Calculated properties

compound  case  functional  remark  result
F migration toward the Sc-terminated (010) face of ScSi from below  cell axes with c < a < b, adsorbed F at 10.3 nm⁻² (6/cell), least-bound atom only, rest left on the surface, outward from its best site 2.15–4.3 Å into the slab to its best site in the top 2.15 Å  RPBE on rescaled rev-vdW-DF2 geometries  not checked against measurements; a whole plane shifted sideways, so it may depend on the slab's size; the saddle leads to a state with a displaced host atom; the saddle leads to a state with another adatom moved  overall energy barrier without zero-point correction 0.88 eV
outward H diffusion at Ru(10-11)  initial state: most stable site 2.15–4.3 Å deep, final state: most stable subsurface site down to 2.15 Å, moving atom: the most weakly adsorbed of 7 H per cell (10.6 nm⁻²), others remain adsorbed  RPBE on rescaled rev-vdW-DF2 geometries  not checked against measurements  overall energy barrier without zero-point correction 0.78 eV
near-surface diffusion of O away from the bulk in Al/Ir-terminated IrAl(110)  adsorbate density 5.9 O nm⁻² (3/cell), subsurface-to-surface path of the weakest-bound atom between its lowest-energy sites, initial depth up to 2.15 Å, remaining adsorbates on the surface  rev-vdW-DF2  not checked against measurements; metastable, as a structure with another adatom moved lies lower; the saddle leads to a state with another adatom moved  overall energy barrier without zero-point correction 0.12 eV
hydroxylated hexagonal La2O3(0001) with a surface OH concentration of 10.0 × 10¹⁴ cm⁻²  reaction O-H* + Si2Cl6 → O-Si(SiCl3)Cl2* + HCl (first ligand exchange; SiCl3 = trichlorosilyl), 1.20 nm² simulation cell  HSE06-D3(BJ)//r²SCAN+rVV10  r2SCAN+rVV10 missed its lab check on barriers; a higher saddle may lie on the way; a lower path may exist; the path ends above the lowest product, and the step's own rise may be far lower; the products lie above the transition state; the saddle covers only part of the step; the saddle may be that of another motion  overall kinetic barrier for reaction and desorption (largest cumulative climb between any state and a later one) 1.88 eV
H out-diffusion at the Ni-terminated δ-Ni2Si(100) surface  axes b < a < c, weakest-bound atom of a 9.6 H atoms/nm² adlayer (5 per cell), rest left on the surface, from its most stable site within 2.15 Å below the surface to its most stable surface site  r²SCAN+rVV10 on rescaled rev-vdW-DF2 geometries  not checked against measurements  overall energy barrier without zero-point correction 0.42 eV
hydroxylated (101) surface of α-cristobalite SiO2 with 4.9 single silanol groups nm⁻²  etch step (*O)3Si(OH) + HF(g) + NH3(g) → (*O)2SiF(OH) + *OH + NH3(g) (HF breaking the Si-O back bond, with NH3 as the proton's relay), in-plane supercell area: 1.63 nm2  r²SCAN+rVV10  this method missed its lab check on barriers; a barrierless path may exist; a better way to the gas may need less; a higher saddle may lie on the way; other bonds change too; the saddle covers only a later part of the step  overall barrier height with desorption, max(Ej − Ei) for state j after state i 1.79 eV
outward diffusion of N at the Al/Rh-terminated RhAl(110) surface  1.3 N atoms/nm², from its most stable site up to 2.15 Å deep to that on the surface  r²SCAN+rVV10 on rescaled rev-vdW-DF2 geometries  not checked against measurements  overall energy barrier without zero-point correction 0.35 eV
surface-fluorinated α-Al2O3(0001), 10.2 F nm⁻²  ligand transfer F* + BBr3 → Br* + BFBr2, which hands Br to a top Al atom (originally bonded to 2 O and 2 F), in-plane supercell area: 1.37 nm2  rev-vdW-DF2//r²SCAN+rVV10  r2SCAN+rVV10 missed its lab check on barriers; no saddle was found; the starting site has a lower form  overall barrier height with desorption, max(Ej − Ei) for state j after state i 0.31 eV
outward diffusion of N at the Al-terminated NiAl(100) surface  1.5 N atoms/nm², from its most stable site 2.15 to 4.3 Å deep to that up to 2.15 Å deep  BEEF-vdW on rescaled rev-vdW-DF2 geometries  not checked against measurements; run without spin, though it may be magnetic  overall energy barrier without zero-point correction 0.32 eV
inward diffusion of N at the stepped Mo(321) surface  the most weakly bound atom of an adsorbed layer of 5.4 N atoms/nm² (3 per cell), with the others left on the surface, from its most stable site on the surface to that up to 2.15 Å deep  rev-vdW-DF2  not checked against measurements; a whole plane shifted sideways, so it may depend on the slab's size; the highest saddle may be that of a move along the surface; the saddle leads to a state with another adatom moved  overall energy barrier without zero-point correction 1.76 eV; zero-point energy (ZPE) contribution to the activation barrier -0.02 eV; rate prefactor ν at 300 °C 7.5e+12 s⁻¹
ZnO(0001) (wurtzite), hydroxylated with 5.6 bridging OH/nm²  etch step *Zn + *OH + HI(g) → *Zn-I + H2O(g) (HI turning OH into H2O), lateral cell size: 1.08 nm²  HSE06-D3(BJ)//r²SCAN+rVV10  not checked against measurements; a better way to the gas may need less; no saddle was found; the polar slab has an unscreened field  overall barrier height (greatest energy of any state above any preceding one, desorption steps included) 1.10 eV
2×2-reconstructed GaN(0001) surface with N adatoms and H coverage  reaction NH2(g) + H* → NH3(g) (abstraction by a radical) at a surface N adatom, 1.05 nm² simulation cell  RPBE//r²SCAN+rVV10  r2SCAN+rVV10 missed its lab check on barriers; the products lie above the transition state; the saddle covers only part of the step; the saddle may be that of another motion; the surface has already gained unpaired spins  overall kinetic barrier for reaction and desorption (largest cumulative climb between any state and a later one) 1.08 eV
outward diffusion of S at the Al-terminated γ-TiAl(110) surface  indices of the four-atom cell, 1.5 S atoms/nm², from its most stable site 2.15 to 5 Å deep to that up to 2.15 Å deep  rev-vdW-DF2  not checked against measurements; metastable, as a structure with a displaced host atom lies lower  overall energy barrier without zero-point correction 1.73 eV; zero-point energy (ZPE) contribution to the activation barrier -0.03 eV; rate prefactor ν at 300 °C 9e+12 s⁻¹
amorphous Si3N4 surface terminated with 4.3 NH2 and 4.3 NH per nm²  etch step (*N)SiF3 + HF(g) + HF(g) → *NH + HF(g) + SiF4(g) (HF breaking the last Si-N back bond, with a second HF as the proton's relay; once the site has reacted with 2 HF), at the Si atom initially coordinated to three F at 1.57, 1.58 and 1.59 Å and one N at 1.68 Å, breaking the 1.68 Å bond, 1.16 nm² supercell  RPBE//r²SCAN+rVV10  r2SCAN+rVV10 missed its lab check on barriers; a barrierless path may exist; a better way to the gas may need less; a higher saddle may lie on the way; a proton is already shared or passed in the adsorbed state; its edge-sharing tetrahedra may be unusually reactive; one patch of a glass that a learned potential made; one site of one small amorphous model; the reference surface relaxed to a lower form; the saddle covers only a later part of the step; the surface is metastable, as it has a lower form  overall barrier height (greatest energy of any state above any preceding one, desorption steps included) 1.03 eV
clean Ge(100)-p(2×2) with buckled dimers  etch step (*Ge)2(*GeI)GeI → the surface without it + GeI2(g) (GeI2 leaving, with its neighbour's I; once the site has reacted with 1 I2), in-plane supercell area: 1.28 nm2  RPBE//r²SCAN+rVV10  r2SCAN+rVV10 missed its lab check on barriers; for the first to leave a perfect terrace; its electronic state is in doubt; the products lie above the transition state; the saddle covers only part of the step  overall barrier height with desorption, max(Ej − Ei) for state j after state i 2.57 eV
Si(100)-(2×1), with one H on each dimer atom  reaction Si-H* + InMe2(dmp) → Si-InMe(dmp)* + CH4 (ligand exchange on a hydrogen-ended surface; dmp = 3-dimethylaminopropyl), 1.18 nm² cell  RPBE//r²SCAN+rVV10  not checked against measurements; includes a rearrangement after desorption  overall kinetic barrier (largest E_later − E_earlier over all pairs of states, counting desorption) 1.76 eV
N migration toward the Si-terminated (011) face of PtSi from below  axis setting b < a < c, 1.3 N atoms nm⁻², from the most stable site in the 2.37–4.73 Å depth window to that in the 0–2.37 Å window  BEEF-vdW on rescaled rev-vdW-DF2 geometries  not checked against measurements  overall energy barrier without zero-point correction 0.87 eV
amorphous HfO2 with 6.7×10¹⁴ F atoms/cm²  ligand transfer F* + AlCl(CH3)2 → CH3* + AlFCl(CH3), which hands CH3 to a top Hf atom (originally bonded to 5 F and 1 O), in-plane supercell area: 1.19 nm2  ωB97M-V//r²SCAN+rVV10  r2SCAN+rVV10 missed its lab check on barriers; a more strongly bound state lies off this path; one patch of a glass that a learned potential made; the barrier may be largely the molecule's release from another site; the surface is metastable, as it has a lower form  overall barrier height with desorption, max(Ej − Ei) for state j after state i 2.23 eV
diffusion of B toward the bulk at the Si/Ti-terminated Ti5Si3(0001) surface  θ_B = 2.1 atoms/nm², lowest surface minimum → lowest subsurface minimum ≤ 2.15 Å deep  RPBE on rescaled rev-vdW-DF2 geometries  not checked against measurements  overall energy barrier without zero-point correction 0.22 eV
N diffusion into the Si-terminated ZrSi2(021) surface  axes c < a < b, the most weakly bound atom of an adsorbed layer of 9.8 N atoms/nm² (6 per cell), with the others left on the surface, from its most stable site up to 2.58 Å deep to that 2.58 to 5.16 Å deep  rev-vdW-DF2  not checked against measurements; the layer reconstructs the surface, and other reconstructions may be lower; metastable, as a structure with one of the layer's atoms under the surface lies lower  overall energy barrier without zero-point correction 2.21 eV; zero-point energy (ZPE) contribution to the activation barrier -0.02 eV; rate prefactor ν at 300 °C 7.7e+12 s⁻¹
uncovered monoclinic WO3 (001)  etch step *W + *OH + HF(g) → *W-F + H2O(g) (HF turning OH into H2O; once the site has reacted with 1 HF), in-plane supercell area: 1.08 nm2  rev-vdW-DF2//r²SCAN+rVV10  not checked against measurements; a better way to the gas may need less; the barrier may be largely the molecule's release from another site  overall barrier height with desorption, max(Ej − Ei) for state j after state i 2.05 eV
noncrystalline Ta2O5 surface with 4.7 OH per 100 Å²  etch step *Ta + *OH + HF(g) + H2O(g) → *Ta-F + H2O(g) + H2O(g) (HF turning OH into H2O, with H2O as the proton's relay), at a site with one Ta that starts bonded to O at 1.88, O at 1.89, O at 1.90, O at 1.91 and O at 2.05 Å, 1.27 nm² cell  HSE06-D3(BJ)//r²SCAN+rVV10  not checked against measurements; a better way to the gas may need less; one patch of a glass that a learned potential made; the saddle may be that of another motion; the surface is metastable, as it has a lower form  overall barrier height (greatest energy of any state above any preceding one, desorption steps included) 1.45 eV
bare NiO(100)  etch step *OH + *OH → *O + H2O(g) (H2O forming from OH and a neighbouring OH; once the site has reacted with 2 HBr), 1.38 nm² cell  r²SCAN+rVV10  not checked against measurements; a higher saddle may lie on the way; includes a rearrangement after desorption; no Hubbard U; the initial surface may have a lower form  overall barrier height with desorption, max(Ej − Ei) for state j after state i 1.62 eV
ZnF2(110)  ligand transfer F* + AlCl(CH3)2 → CH3* + AlFCl(CH3), which hands CH3 to a top Zn atom (originally bonded to 5 F; already with 1 CH3 in place of as many F), 1.65 nm² cell  ωB97M-V//r²SCAN+rVV10  r2SCAN+rVV10 missed its lab check on barriers; a higher saddle may lie on the way; a lower path may exist; other bonds change too; the barrier may be largely the molecule's release from another site; the ligand ends on another atom  overall barrier height with desorption, max(Ej − Ei) for state j after state i 2.19 eV